Calculations on K$_{2}$Li$_{2}$SeTe in P4mm (uniaxial ε_[110] = +2.4%, ε$_{⊥}$ = 0) with HSE06 yield a theoretical VBM–CBM gap of 3.16 eV.